Calculated properties

Crystal	System	Method	Remark	Result
7 atomic layers of N-terminated rocksalt TiN(111) between MnP-type NiSi(010) leads	listed from the bottom up, matched at 4:15:4 surface cells, strained by up to 3.7%, each crystal's close-packed rows turned from the last one's by 5° then 5°	LAK + Landauer transport	the same calculation in r2SCAN missed its lab check on sharp joins of pure metals; an idealized interface; may not be converged	specific resistance 4.98 fΩ m²; mean electron reflection probability 73.6 %; Landauer conductance per area 0.1478 ×10¹⁵ S/m²
51° (7 1̄ 2)/(5 3̄ 2̄) asymmetric grain boundary in FeB-type TiSi	-	LAK + Landauer transport	the same calculation in r2SCAN missed its lab check on pure metals' clean boundaries; a lower structure may exist	specific resistance 6.17 fΩ m²; mean electron reflection probability (incident from the (7 -1 2) grain) 59.2 %; mean electron reflection probability (incident from the (5 -3 -2) grain) 59.4 %; Landauer conductance per area 0.09611 ×10¹⁵ S/m²
the Ta-terminated rock-salt TaN(111) / Si-terminated fluorite CoSi2(111) junction	listed from the bottom up, matched at 13:9 surface cells, strained by up to 0.3%, each crystal's close-packed rows turned from the last one's by 14°	LAK + Landauer transport	the same calculation in r2SCAN missed its lab check on sharp joins of pure metals; an idealized interface	specific resistance 2.13 fΩ m²; mean electron reflection probability (incident from the lower TaN) 80.3 %; mean electron reflection probability (incident from the upper CoSi2) 59.9 %; Landauer conductance per area 0.3293 ×10¹⁵ S/m²
Σ79 (11 1 6)[11-2] symmetric tilt grain boundary in bcc W	-	PBEsol + Landauer transport	the same calculation in r2SCAN missed its lab check	specific resistance 1.22 fΩ m²; mean electron reflection probability 53.1 %; Landauer conductance per area 0.4351 ×10¹⁵ S/m²
the Σ19 (116)[1-10] symmetric tilt grain boundary in rock-salt TiN	-	LAK + Landauer transport	the same calculation in r2SCAN missed its lab check on pure metals' clean boundaries	specific resistance 2.15 fΩ m²; mean electron reflection probability 71.6 %; Landauer conductance per area 0.3333 ×10¹⁵ S/m²
fcc Cu(111) – a-Ta₂N – fcc Cu(111) junction, a-Ta₂N melt-quenched and about 10 Å thick	the lowest in energy of 3 small samples, listed from the bottom up, close-packed rows parallel, the two leads twinned	PBEsol + Landauer transport	the same calculation in r2SCAN missed its lab check on sharp joins of pure metals; a learned potential made the glass	specific resistance 2.63 fΩ m²; mean electron reflection probability 74.6 %; Landauer conductance per area 0.2834 ×10¹⁵ S/m²
two hcp ruthenium(0001) electrodes joined by 12.3 boron atoms per square nanometre	listed from the bottom up, close-packed rows parallel	r²SCAN + Landauer transport	this method missed its lab check on sharp joins of pure metals; an idealized interface	specific resistance 0.625 fΩ m²; mean electron reflection probability 51.5 %; Landauer conductance per area 0.8236 ×10¹⁵ S/m²
Σ7 (321)[-111] symmetric tilt grain boundary in fcc Ir	-	PBEsol + Landauer transport	the same calculation in r2SCAN missed its lab check	specific resistance 0.724 fΩ m²; mean electron reflection probability 59.4 %; Landauer conductance per area 0.8195 ×10¹⁵ S/m²
the fcc Cu(001) / 7 O atoms per nm² / fcc Cu(001) junction	listed from the bottom up, close-packed rows parallel	LAK + Landauer transport	the same calculation in r2SCAN missed its lab check on sharp joins of pure metals; an idealized interface	specific resistance 0.904 fΩ m²; mean electron reflection probability 50.0 %; Landauer conductance per area 0.5537 ×10¹⁵ S/m²
(111) twin grain boundary in MnP-structured NiSi	-	LAK + Landauer transport	the same calculation in r2SCAN missed its lab check on pure metals' clean boundaries	specific resistance 1.62 fΩ m²; mean electron reflection probability 49.6 %; Landauer conductance per area 0.3057 ×10¹⁵ S/m²
CsCl-type NiAl(110) / 6 atomic planes of Ta-terminated anti-CdI2-type Ta2N(0001) / CsCl-type NiAl(110) junction	listed from the bottom up, matched at 8:11:8 surface cells, strained by up to 3.2%, each crystal's close-packed rows turned from the last one's by 8° then 8°	PBEsol + Landauer transport	the same calculation in r2SCAN missed its lab check on sharp joins of pure metals; an idealized interface	specific resistance 2.21 fΩ m²; mean electron reflection probability 69.6 %; Landauer conductance per area 0.3153 ×10¹⁵ S/m²
fcc Ir(111)/bcc Mo(110)/fcc Ir(111) trilayer with a spacer 4 atomic planes thick	listed from the bottom up, matched at 15:14:15 surface cells, strained by up to 1.4%, each crystal's close-packed rows turned from the last one's by 11° then 11°, the two leads aligned	r²SCAN + Landauer transport	this method missed its lab check on sharp joins of pure metals; an idealized interface	specific resistance 1.68 fΩ m²; mean electron reflection probability 76.0 %; Landauer conductance per area 0.4526 ×10¹⁵ S/m²
Σ11 (332)[1-10] symmetric tilt grain boundary in rock-salt TaC	-	LAK + Landauer transport	the same calculation in r2SCAN missed its lab check on pure metals' clean boundaries; a lower structure may exist	specific resistance 1.96 fΩ m²; mean electron reflection probability 69.0 %; Landauer conductance per area 0.3526 ×10¹⁵ S/m²
Σ41 (910)[001] symmetric tilt grain boundary in bcc Nb	-	LAK + Landauer transport	the same calculation in r2SCAN missed its lab check; may depend on the cell's size	specific resistance 0.401 fΩ m²; mean electron reflection probability 43.4 %; Landauer conductance per area 1.081 ×10¹⁵ S/m²
the Σ3 (441)/(225)[1-10] asymmetric tilt grain boundary in CsCl-type RhAl	-	r²SCAN + Landauer transport	this method missed its lab check on pure metals' clean boundaries; may not be converged	specific resistance 4.01 fΩ m²; mean electron reflection probability (incident from the (441) grain) 62.4 %; mean electron reflection probability (incident from the (225) grain) 63.6 %; Landauer conductance per area 0.1573 ×10¹⁵ S/m²
interface between two L1_2-Al₃Sc(111) slabs with 11.5 interfacial Cl atoms per nm²	listed from the bottom up, close-packed rows parallel, the two leads aligned	r²SCAN + Landauer transport	this method missed its lab check on sharp joins of pure metals; an idealized interface; a lower structure may exist	specific resistance 83.3 fΩ m²; mean electron reflection probability 97.8 %; Landauer conductance per area 0.01174 ×10¹⁵ S/m²